{"compound": "amorphous Al2O3 surface at a coverage of 7.2 F atoms per nm²", "system": "surface Al atom (bonded to 2 F and O, and to F of the adsorbate; level with the adsorbate-free surface's top heavy atom) beside reacted CF2 (split into CF (on Al and O) and F (on Al)), coverage 0.90 per nm²", "method": "r²SCAN ΔSCF on r²SCAN+rVV10 geometries", "remark": "its lab check passed, but had no case like this; one small patch, and a learned potential made the glass; the surface is metastable, as it has a lower form; other products may be lower", "ΔEB(Al 2p3/2) relative to the substrate line [eV]": 0.12, "initial-state contribution to the substrate-referenced aluminum 2p3/2 binding-energy shift [eV]": -0.83, "final-state component of the Al 2p3/2 CLS (referenced to the substrate line) [eV]": 0.95}